When the point defect Ni$_{\mathrm{i}}$ in 4H-SiC (space group P6$_3$mc) (4H polytype, charge +2, spin 1, about C3v symmetry, nucleus: C with 4 Si at 1.88 to 1.90 Å, 5.0 Å from the atom with the most spin, mean of 6 alike) is calculated with DFT-HSE06, the A(¹³C) principal value (smallest in magnitude) is 1.18 MHz, the intermediate-magnitude principal value of the ¹³C hyperfine tensor is 1.26 MHz, the principal ¹³C hyperfine coupling constant of largest magnitude is 2.12 MHz and the core polarisation term of the ¹³C isotropic HFCC is -0.16 MHz. When Cl on C's site in C (space group Fd-3m) (charge +1, spin 1, about C2v symmetry, nucleus: C with 4 C at 1.53 to 1.56 Å, 2.55 Å from the atom with the most spin, mean of 2 alike) is calculated with DFT-HSE06, the A(¹³C) principal value (smallest in magnitude) is 6.64 MHz, the intermediate-magnitude principal value of the ¹³C hyperfine tensor is 7.92 MHz, the principal ¹³C hyperfine coupling constant of largest magnitude is 8.22 MHz and the core polarisation term of the ¹³C isotropic HFCC is -0.79 MHz. When an Al$_{\mathrm{Si}}$-C$_{\mathrm{Si}}$ pair in α-quartz SiO$_2$ (charge 0, spin 1/2, about C1 symmetry, nucleus: C with 3 O at 1.24 to 1.30 Å, part of the defect, 2.52 Å from the atom with the most spin) is calculated with DFT-HSE06, the A(¹³C) principal value (smallest in magnitude) is -0.90 MHz, the intermediate-magnitude principal value of the ¹³C hyperfine tensor is -1.18 MHz, the principal ¹³C hyperfine coupling constant of largest magnitude is 1.85 MHz and the core polarisation term of the ¹³C isotropic HFCC is 0.06 MHz.